hydroxylated α-Al2O3(0001) surface (15.3 bridging OH nm⁻²), reaction O-AlEt2* + O3 → O-AlEt(OOOEt)* (oxidant's insertion; following O-H* + AlEt3 → O-AlEt2* + C2H6; the grafted Al is bonded to one O and one OH of the surface), surface supercell of 1.37 nm² | rev-vdW-DF2//r²SCAN+rVV10 (remark: not checked against measurements) | reaction energy (from the separated reactants to the product) -3.71 eV
wurtzite GaN in P63mc, Ge on Ga's site next to interstitial N, charge +1, C1 but nearly Cs symmetry, local vibrational mode: the 2nd highest of 4, an asymmetric Ge-N-Ga stretch | RPBE at r²SCAN's lattice | harmonic wavenumber 797 cm-1
amorphous multicomponent oxide with In, Ga and Zn cations in a mole ratio of 1:3:6, Zn atom (with a share of the trapped electrons; neighbours O at 1.90, 1.99 and 2.07 Å; nearest metal Ga at 2.38 Å; 4.61 Å from the defect) at an O vacancy holding one H (charge -1; as H on metal; the missing O was bonded to 2 Ga and 1 Zn; nearest metals Ga at 1.7 Å, Zn at 1.9 Å, Ga at 2.5 Å, Zn at 3.2 Å and Ga at 3.3 Å) | r2SCAN meta-GGA (remark: such values missed their lab check; a learned potential made the glass; it may ionize in a larger cell; metals trap two of the electrons, and in HSE06 such forms are almost never as stable as charge +1) | quadrupole coupling C_Q of ⁶⁷Zn -23.7 MHz | field-gradient asymmetry η 0.40
Na2Si2O5 glass, reaction Na-O + NH3 → Na-NH2 + H-O of one molecule with one Na-O bond, one 2.2 Å Na–O bond picked for a low transition state and a low product, attacked Na bonded to 3 O, leaving O bonded to 1 Si and 2 Na at 87° and 145° to the bond | PBE0-D3(BJ) on r²SCAN+rVV10 geometries (remark: a learned potential made the glass) | calculated gap of the cell at Γ (before the molecule comes) 5.85 eV | calculated gap of the cell at Γ (with the molecule beside it, before it reacts) 5.87 eV | calculated gap of the cell at Γ (at the transition state) 4.60 eV | calculated gap of the cell at Γ (in the product) 4.58 eV
quartz-type germanium(IV) oxide, Gd dopant on a Ge site | r2SCAN meta-GGA | unpaired electrons outside 4f shells (charge +3) 0.0 | unpaired electrons outside 4f shells (charge +2) 1 | unpaired electrons outside 4f shells (charge 0) 1 | unpaired electrons outside 4f shells (charge -1) 0.0
monoclinic ZrO2 in P21/c, Ge on Zr's site next to Sr on Zr's site, charge -1, spin 1/2, about C1 symmetry, nucleus: Ge with 6 O at 1.85 to 2.05 Å, part of the defect, 2.92 Å from the atom with the most spin | HSE06 hybrid DFT (remark: this charge is never the stable one) | quadrupole coupling eQVzz/h of ⁷³Ge 8.97 MHz | field-gradient asymmetry η 0.48 | net spin on the atom (in its Voronoi cell) -0.005 electrons | net s spin on the atom (in its PAW sphere) -0.002 electrons | net p spin on the atom (in its PAW sphere) -0.005 electrons
ordered Hf0.5Zr0.5O2 in Pc, pair made of an Al dopant on a Zr site and an Al dopant on a Zr site, polar orthorhombic phase, Hf and Zr in alternate (001) planes, charge -1, spin 1/2, about C1 symmetry, nucleus: O with 1 Al at 2.04 Å, 1 Zr at 2.04 Å, 1 Hf at 2.14 Å and 1 O at 2.24 Å, 2.24 Å from the atom with the most spin | r²SCAN on HSE06 geometries (remark: this charge is never the stable one; in a test radical the isotropic part was over 25% off the all-electron value) | isotropic ¹⁷O hyperfine coupling a -68.2 MHz | axial ¹⁷O hyperfine coupling b (A∥ = a + 2b) -38.1 MHz
(101)-oriented alpha-cristobalite SiO2 with 4.9 Q3 Si-OH surface sites per nm², band of the O-C stretch of CH3 bonded to O (mixed with the Hf-O stretch of O bonded to C and Hf; the higher in wavenumber of 2 such; one mode per cell) at the reacting site after the step O-Hf(OMe)3* + H2O → O-Hf(OH)(OMe)2* + MeOH (earlier: Hf(OMe)4 monomer binds at O-H and loses OMe as MeOH), simulation cell of 1.6 nm² | r²SCAN+rVV10 (remark: such values missed their lab check in r2SCAN+rVV10; the product may have lower forms) | harmonic wavenumber 1209 cm-1 | harmonic wavenumber with D in place of H 1205 cm-1
Si-terminated ZrSi2(021) slab with Ga substituted at one Si site 5.3 Å below the surface, axes labelled so that c < a < b | r²SCAN+rVV10 on rescaled rev-vdW-DF2 geometries (remark: the same calculation in rev-vdW-DF2 missed its lab check on pure metals) | substitution energy (Ga taken from gaseous GaH3 minus 3/2 H2, Si returned to solid Si) -1.35 eV
bixbyite In2O3 in Ia-3, Ge on In's site next to Si on In's site, charge +2, C1 symmetry, local vibrational mode: the highest of 5 found about its light atoms, mainly a stretch of O-Si | r2SCAN meta-GGA (remark: its lab check passed, but had no case like this) | isotope shift of the harmonic wavenumber (³⁰Si in place of ²⁸Si at the defect's Si) -6.6 cm-1 | isotope shift of the harmonic wavenumber (¹⁸O in place of ¹⁶O at an O 1.67 Å from the defect's Si) -30.2 cm-1
the reaction Si3H8* → SiH3SiH2* + SiH3* on Si-terminated IrSi(011) (axes b < a < c) precovered with 8.9 Cl per nm², 1.57 nm² cell | rev-vdW-DF2 (remark: not checked against measurements) | reaction energy (each species adsorbed separately) -2.19 eV
Ga2O3 in the amorphous phase, O atom (bonded to 3 Ga at 1.87 to 1.92 Å), quenched structure 6, no defects | HSE06 on r²SCAN geometries (remark: such values missed their lab check; a learned potential made the glass) | quadrupole coupling C_Q of ¹⁷O 6.26 MHz
substrate-free HfO2 film 8 cation layers thick, cut parallel to the (011) plane of the non-polar Pbcn crystal, indexed in a 4.9 × 5.7 × 5.2 Å basis, double-sided H2O adsorption, 3 per side per 38 Å² cell | LDA on r²SCAN+rVV10 geometries (remark: not checked against measurements; sensitive to the arrangement of H) | magnitude of the difference between its faces' vacuum levels 0.01 eV
amorphous multicomponent oxide with In, Ga and Zn cations in a mole ratio of 10:1:1, O atom (bonded to 4 In; 2.90 Å from the defect) at an O vacancy (charge 0; the missing O was bonded to 3 In and 1 Ga; nearest metals Ga at 1.7 Å, In at 1.9 Å, In at 2.4 Å, In at 2.9 Å and In at 3.5 Å) | LAK on r²SCAN geometries (remark: such values missed their lab check; a learned potential made the glass) | quadrupole coupling C_Q of ¹⁷O 2.00 MHz
amorphous Ta2O5 with 4.7 OH per nm², Hf atom (in C7H12HfNO; bonded to N, O and 5 C, and to 2 O of the surface) of the adsorbed product of the step O-Hf(C5H5)(NMe2)2* + H2O → O-Hf(C5H5)(NMe2)(OH)* + HNMe2 (earlier: HfCp(NMe2)3 binds at O-H and loses NMe2 as HNMe2), coverage 0.79 per nm² | r²SCAN+rVV10 (remark: one small patch, and a learned potential made the glass; the surface is metastable, as it has a lower form; the product may have lower forms) | bond length Hf-N 2.05 Å | bond length Hf-O 2.08 Å | shortest bond length Hf-C 2.49 Å | longest bond length Hf-C 2.53 Å | shortest bond length Hf-O (to the surface) 2.07 Å | longest bond length Hf-O (to the surface) 2.17 Å
anatase titanium(IV) oxide, pair made of an Y dopant on a Ti site and a N dopant on an O site, charge -1, spin 1/2, about C2v symmetry, nucleus: N with 2 Ti at 1.97 Å and 1 Y at 2.34 Å, part of the defect and with the most spin | HSE06 hybrid DFT (remark: this charge is never the stable one) | net p spin on the atom (in its PAW sphere) 0.537 electrons
single H trapped at an O vacancy in amorphous In–Mg–O with an In:Mg cation ratio of 5:1, site average | DD-PBE0 + transition-state theory with r²SCAN prefactors (remark: a learned potential made the glass; not checked against measurements; in r2SCAN it would probably ionise first at some sites) | log10 of the lowest-barrier hop's rate per second (charge +1, H moves among the metals, at 100 °C) -3.9 | log10 of the lowest-barrier hop's rate per second (charge +1, H moves among the metals, at 250 °C) 0.9 | log10 of the lowest-barrier hop's rate per second (charge +1, H moves among the metals, at 400 °C) 3.5
O-vacancy–F complex near the SiO2/Si0.5Ge0.5(001) interface (Si0.5Ge0.5 strained to Si), distance from interface 1 into the Si0.5Ge0.5: 0.3 Å | HSE06 hybrid DFT (remark: one site in one model; not checked against measurements) | passivation reaction energy (negative if exothermic) exchanging atoms with F2 molecules (Fermi level at mid-gap of Si0.5Ge0.5) -3.53 eV | passivation reaction energy (negative if exothermic) from HF, releasing 1/2 H2 (Fermi level at mid-gap of Si0.5Ge0.5) -0.63 eV
titanium monosilicide in Pnma, Sn diffusion via vacancies, Si-site substitution plus Si vacancy, b < c < a cell convention | optB86b-vdW on r²SCAN geometries (remark: the same calculation in r2SCAN missed its lab check) | activation energy of diffusion at a fixed vacancy concentration 2.82 eV
gas-phase ligand-exchange reaction MoO2Cl2 + BBr3 → MoO2BrCl + BBr2Cl | PW6B95-D3(BJ)//ωB97X-D3(BJ) (remark: not checked against measurements) | transition-state enthalpy at 298 K (relative to the separated reactants, singlet path, step 2 of 2) 18.9 kJ/mol
aluminium nitride, pair made of a vacancy on the N sublattice and a Ca dopant on an Al site, defect charge -1, electron spin 1/2, point symmetry ~C1 | PBEsol on HSE06 geometries | net spin on all the Al atoms 0.60 electrons | net spin on all the Ca atoms 0.14 electrons | net spin on all the N atoms 0.26 electrons
amorphous multicomponent oxide with In, Ga and Zn cations in a mole ratio of 2:3:1, In atom (neighbours O at 2.03, 2.08, 2.09 and 2.20 Å; nearest metal Zn at 3.10 Å; 2.44 Å from the defect) at an O vacancy (charge +2; the missing O was bonded to 1 In, 1 Ga and 1 Zn; nearest metals Zn at 2.3 Å, In at 2.4 Å, Ga at 2.6 Å, In at 3.0 Å and In at 3.2 Å) | LAK ΔSCF on r²SCAN geometries (remark: not checked against measurements; a learned potential made the glass; includes a lasting rearrangement of the glass; without the cell's charged background, about 0.2 eV higher per unit of positive charge) | core-level In 3d binding-energy shift (relative to its element's mean in the defect-free film) 1.09 eV
o-HfO2(100)/a-SiO2 heterostructure, Si atom (bonded to 4 O at 1.60 to 1.65 Å; 3.1 Å from the defect's centre; 1.7 Å into the amorphous SiO2 from the interface) at interstitial H (charge -1; 1.1 Å into the orthorhombic HfO2 from the interface) in a stack | HSE06 ΔSCF (remark: atoms' shifts narrowly missed their lab check; one small model of the interface; the frozen core made Si's shifts 12% too large in test molecules) | core-level Si 2p binding-energy shift (relative to the mean line inside the amorphous SiO2 without the defect) -1.09 eV
calcium difluoride in Fm-3m, interstitial Ge atom, at the energy minimum of the migration path | DFT (PBEsol) (remark: not checked against measurements) | lowest principal value of the elastic dipole (positive if it expands the crystal) (charge 0) 18.3 eV | middle principal value of the elastic dipole (positive if it expands the crystal) (charge 0) 18.3 eV | highest principal value of the elastic dipole (positive if it expands the crystal) (charge 0) 18.7 eV